RbI2 (I4/mmm) by GGA-PBEsol => second-order elastic constant C11 11.67 GPa, second-order elastic constant C12 4.97 GPa, second-order elastic constant C13 -0.20 GPa, second-order elastic constant C33 30.57 GPa, second-order elastic constant C44 -0.16 GPa
Ti2Ir3Sn2 (R3m) by GGA-PBEsol (remark: doubtful: the cell is unstable against strain in DFT) => second-order elastic constant C11 229.3 GPa, second-order elastic constant C12 225.7 GPa, second-order elastic constant C13 142.7 GPa, second-order elastic constant C33 264.0 GPa, second-order elastic constant C44 19.02 GPa
BaAu3Si (R3m) by GGA-PBEsol (remark: doubtful: the cell is unstable against strain in DFT) => second-order elastic constant C11 117.8 GPa, second-order elastic constant C12 109.4 GPa, second-order elastic constant C13 58.70 GPa, second-order elastic constant C33 97.05 GPa, second-order elastic constant C44 -2.87 GPa
Cr4Al5 (I4/mmm) by PET-OMat-S (machine-learned potential) => second-order elastic constant C11 155.0 GPa, second-order elastic constant C12 9.99 GPa, second-order elastic constant C13 52.69 GPa, second-order elastic constant C33 154.7 GPa, second-order elastic constant C44 50.12 GPa, highest Γ-point phonon frequency of the simulation cell 368.8 1/cm
HfPtNiZn (F-43m) by MACE-MPA-0 (machine-learned potential) => second-order elastic constant C11 143.6 GPa, second-order elastic constant C12 175.9 GPa, second-order elastic constant C44 48.75 GPa
Au2In2BiSb (P-4m2) by PET-MAD-S 1.6 (machine-learned potential) => second-order elastic constant C11 76.58 GPa, second-order elastic constant C12 73.81 GPa, second-order elastic constant C13 56.46 GPa, second-order elastic constant C33 87.94 GPa, second-order elastic constant C44 -0.77 GPa
NiAgCu4Al2 (R3m) by SevenNet-0 (machine-learned potential) => second-order elastic constant C11 192.6 GPa, second-order elastic constant C12 117.7 GPa, second-order elastic constant C13 100.1 GPa, second-order elastic constant C33 196.6 GPa, second-order elastic constant C44 12.96 GPa
NbNO (I41md) by GGA-PBEsol (remark: doubtful: two programs disagree under PBEsol) => second-order elastic constant C11 438.3 GPa, VRH Poisson's ratio 0.355, polycrystalline longitudinal sound velocity 7.264 km s⁻¹
HfNiSi (R-3m) by GGA-PBEsol (remark: doubtful: the cell is unstable against strain in DFT) => second-order elastic constant C11 257.5 GPa, second-order elastic constant C12 106.9 GPa, second-order elastic constant C13 106.4 GPa, second-order elastic constant C33 244.3 GPa, second-order elastic constant C44 -280.5 GPa
TiRhCu (I4mm) by GGA-PBEsol (remark: doubtful: the cell is unstable against strain in DFT) => second-order elastic constant C11 203.3 GPa, second-order elastic constant C12 220.3 GPa, second-order elastic constant C13 144.1 GPa, second-order elastic constant C33 290.8 GPa, second-order elastic constant C44 85.79 GPa
Ba5Co5O14 (P-3m1) by SevenNet-0 (machine-learned potential) => second-order elastic constant C11 -57.35 GPa, second-order elastic constant C12 183.9 GPa, second-order elastic constant C13 26.51 GPa, second-order elastic constant C33 130.9 GPa, second-order elastic constant C44 -33.36 GPa
Rb2InBr5 (P4/mmm) by B3LYP => second-order elastic constant C11 16.53 GPa, second-order elastic constant C12 1.33 GPa, second-order elastic constant C13 3.42 GPa, second-order elastic constant C33 32.13 GPa, second-order elastic constant C44 -1.53 GPa, highest Γ-point phonon frequency of the simulation cell 184.1 1/cm
ScPd5Zn4 (P4/mmm) by PET-OMAD-S (machine-learned potential) => second-order elastic constant C11 135.6 GPa, second-order elastic constant C12 149.7 GPa, second-order elastic constant C13 128.6 GPa, second-order elastic constant C33 185.3 GPa, second-order elastic constant C44 65.85 GPa
InNbO4 (I41/a) by GGA-PBEsol (remark: doubtful: the cell is unstable against strain in DFT) => second-order elastic constant C11 251.0 GPa, second-order elastic constant C12 190.7 GPa, second-order elastic constant C13 88.52 GPa, second-order elastic constant C33 188.0 GPa, second-order elastic constant C44 5.63 GPa
CoAgAl2 (Fm-3m) by EAM (force field) => second-order elastic constant C11 25.36 GPa, second-order elastic constant C12 79.58 GPa, second-order elastic constant C44 27.17 GPa
MgPb2HgSe4 (I-42m) by PET-OMat-S (machine-learned potential) (remark: doubtful: the cell is unstable against strain in DFT) => second-order elastic constant C11 39.12 GPa, second-order elastic constant C12 31.32 GPa, second-order elastic constant C13 32.63 GPa, second-order elastic constant C33 45.63 GPa, second-order elastic constant C44 -13.49 GPa